{"formula": "SrV2(P2)(PO4)2", "sg": "C2/m", "xc": "r2SCAN+U", "largest atomic moment [μB]": 1.75, "magnetisation [T]": 0.00, "lead of parallel spins over the best other order [meV per magnetic atom]": -117}
{"formula": "Br2Mn", "sg": "#122", "xc": "r2SCAN+rVV10", "largest atomic moment [μB]": 4.31, "magnetisation [T]": 0.00, "lead of parallel spins over the best other order [meV per magnetic atom]": -72, "measured": "Br2Mn (CdI2 type, P-3m1): ordered moment 5 μB (for Mn)"}
{"formula": "B2Eu3Pt7", "sg": "#166", "xc": "DFT (PBE)", "largest atomic moment [μB]": 6.74, "magnetisation [T]": 1.16, "size of the spin polarisation at Fermi level [%]": 70, "lead of parallel spins over the best other order [meV per magnetic atom]": 9}
{"formula": "Cl4CrF2W", "sg": "#83", "xc": "r2SCAN+U", "largest atomic moment [μB]": 2.59, "magnetisation [T]": 0.00, "lead of parallel spins over the best other order [meV per magnetic atom]": -35}
{"formula": "BaCuCoO3", "sg": "C2/c", "xc": "r2SCAN meta-GGA", "largest atomic moment [μB]": 1.67, "magnetisation [T]": 0.00, "lead of parallel spins over the best other order [meV per magnetic atom]": -35}
{"formula": "CrS", "sg": "#15", "xc": "HSE06 hybrid DFT", "largest atomic moment [μB]": 3.41, "magnetisation [T]": 0.00, "measured": "ordered moment 3.4 μB (monoclinic, for Cr, neutron diffraction)"}
{"formula": "EuNO2Ta", "sg": "#51", "xc": "r2SCAN meta-GGA", "largest atomic moment [μB]": 6.70, "magnetisation [T]": 1.24, "size of the spin polarisation at Fermi level [%]": 80, "lead of parallel spins over the best other order [meV per magnetic atom]": 0.0}
{"formula": "Ca2I6Lu", "sg": "#10", "xc": "r2SCAN+rVV10", "largest atomic moment [μB]": 0.38, "magnetisation [T]": 0.00, "lead of parallel spins over the best other order [meV per magnetic atom]": -15}
{"formula": "BCrS3", "sg": "#167", "xc": "r2SCAN meta-GGA", "largest atomic moment [μB]": 2.67, "magnetisation [T]": 0.00, "lead of parallel spins over the best other order [meV per magnetic atom]": -35}
{"formula": "Gd3NCl6", "sg": "C2/m", "xc": "r2SCAN+rVV10", "remark": "the magnetic order is undecided", "largest atomic moment [μB]": 6.84, "magnetisation [T]": 0.31, "lead of parallel spins over the best other order [meV per magnetic atom]": -2}
{"formula": "CaNi3Pd2", "sg": "#191", "xc": "r2SCAN meta-GGA", "largest atomic moment [μB]": 0.78, "magnetisation [T]": 0.29, "size of the spin polarisation at Fermi level [%]": 63, "lead of parallel spins over the best other order [meV per magnetic atom]": 15}
{"formula": "BiFePbS4", "sg": "#44", "xc": "r2SCAN meta-GGA", "largest atomic moment [μB]": 3.47, "magnetisation [T]": 0.00, "lead of parallel spins over the best other order [meV per magnetic atom]": -392}
{"formula": "Cs2BiCrS4", "sg": "R-3m", "xc": "r2SCAN+rVV10", "remark": "the magnetic order is undecided", "largest atomic moment [μB]": 3.00, "magnetisation [T]": 0.17, "lead of parallel spins over the best other order [meV per magnetic atom]": 0.0}
{"formula": "Ba2MnO5Sc", "sg": "#62", "xc": "r2SCAN+U", "largest atomic moment [μB]": 3.29, "magnetisation [T]": 0.00, "lead of parallel spins over the best other order [meV per magnetic atom]": -3}
{"formula": "BaNd2NiO5", "sg": "#71", "xc": "r2SCAN+rVV10", "remark": "4f moments left out", "largest atomic moment [μB]": 1.54, "magnetisation [T]": 0.00, "lead of parallel spins over the best other order [meV per magnetic atom]": -83}
{"formula": "GdH6N3", "sg": "#182", "xc": "r2SCAN+rVV10", "largest atomic moment [μB]": 6.90, "magnetisation [T]": 0.00, "lead of parallel spins over the best other order [meV per magnetic atom]": -1}